DFT results

Y2GeSiO7 in Cm
functional: PBEsol
direction-averaged hole mass mh (harmonic mean): 2.869 m_e
G_VRH: 51.80 GPa
Young's modulus (Voigt–Reuss–Hill average): 137.6 GPa
highest phonon frequency at q = 0 for the cell used in the calculation: 1010 cm-1
VRH Poisson's ratio: 0.328
isotropic aggregate VP: 6.806 km s⁻¹

Zr2SiGe in Pmn2_1, orthorhombic, (100) slab, t_film = 5.7 Å
functional: PBEsol
surface energy: 1.88 J/m^2

Cd8Zn4SeS7Te4 in P1, triclinic
functional: PBEsol
heat of formation: -0.55 eV/atom

SnSiGe2 in R3m, rhombohedral, (11-20) slab, 8.3-Å-thick slab passivated with hydrogen
functional: PBE
excess energy per unit surface area vs. the bulk and free H2 molecules: 0.236 J/m^2

3R-niobium disulfide
functional: r2SCAN+D3(BJ)
average volume per atom: 19.4 Å3/atom

NaCl-type lanthanum antimonide
functional: r2SCAN
electronic density of states near the Fermi level (within about 0.2 eV): 0.090 states/eV per atom

MnO (manganese(II) oxide), (110) slab, thickness: approx. 9 Å
functional: PBEsol
remark: not the ground state
magnetic moment: 2.35 Bohr magnetons per atom

RhF3 (rhodium trifluoride) in R-3c, rhombohedral, (11-20) slab, t_film = 12.2 Å
functional: PBEsol
VBM depth below vacuum: 6.92 eV